Computed values

LAK gives ordered Cd0.5Hg0.5Te (space group P4/mmm, tetragonal) a volume of 30.7 Å³ per atom.
PBE gives Al3Pt2 (space group R-3m) a volume of 15.8 Å³ per atom.
PBEsol gives AgNi (space group P3m1, trigonal) an energy of formation of 0.21 eV per atom.
HSE03 gives BiSb3SeTe5 (space group Cm, monoclinic) ((001) biaxial strain, ε = -1%) a calculated smallest direct gap of 0.373 eV.
PBE predicts that Ru2IrNiSi8 (space group R3m) (at 10 GPa) has a change in volume of -5.519 %.
PBE gives Sc2RuBiO6 (space group R3) (+1.5% biaxial strain in the (0001) plane) a strain normal to the (0001) plane of -1.951 %.
PBE+D3(BJ) gives Janus SnSSe (at 1 GPa) (remark: without LO-TO splitting) a top optical phonon of 308 cm⁻¹.
PBE predicts that orthorhombic CuSe has a density of states within about 0.4 eV of the Fermi level of 0.379 states/eV per atom and an energy relative to the P63/mmc structure of -6.37 meV/atom.
PET-OMat-S (machine-learned potential) predicts that PdPt3Ni4Si8 (space group Pm, monoclinic) has an energy of formation of -0.54 eV per atom.
PBEsol predicts that InGa5N6 (space group P3m1, trigonal) ((0001) biaxial strain, ε = +3%) has a volume of 12.6 Å³ per atom.
r2SCAN gives YScInN3 (space group Imm2) a density of 6.205 g/cm³ and a mean distance to the nearest neighbour of 2.303 Å.
LAK gives LiMnNbO4 (space group P4322, tetragonal) a largest spin moment on one atom of 4.503 μB.